Calculated properties

PBEsol on r2SCAN+rVV10 geometries gives TiO2 crystallized in the anatase phase ((101)-oriented film under -3% biaxial strain, space group C2/m, axes of the ideal anatase cell) (remark: not checked against measurements) a mean Born dynamical charge of titanium in the a direction of 6.14 e, an average Ti Born charge Z* parallel to b of 6.84 e, an average dynamical effective charge of titanium in the c direction of 5.58 e, a mean Born dynamical charge of oxygen in the a direction of -3.07 e, an average O Born charge Z* parallel to b of -3.42 e and an average dynamical effective charge of oxygen in the c direction of -2.79 e.